First-principles data

Formula, System, Method, Remark, ¹⁷⁷Hf isotropic hyperfine parameter a_iso [MHz], Axial part (A∥ − A_iso)/2 of the ¹⁷⁷Hf hyperfine tensor [MHz]
monoclinic HfO2, "complex formed by tungsten on the hafnium site and lanthanum on the hafnium site, charge +2, spin 1/2, about C1 symmetry, nucleus: Hf with 7 O at 2.01 to 2.24 Å, 2.22 Å from the atom with the most spin", r2SCAN on HSE06 geometries, the isotropic part lacks core polarization, -8.77, -0.45